First-principles data

SrCd4Ge3 (P4/mmm, no. 123) by DFT-PBEsol → stiffness matrix element C33 73.63 GPa, stiffness matrix element C44 27.58 GPa, Poisson's ratio (Voigt–Reuss–Hill average) 0.358, longitudinal wave velocity of the polycrystalline aggregate 3.385 km s⁻¹, transverse sound velocity v_t of the polycrystalline aggregate 1.592 km s⁻¹, Debye temperature from elastic constants 187.4 K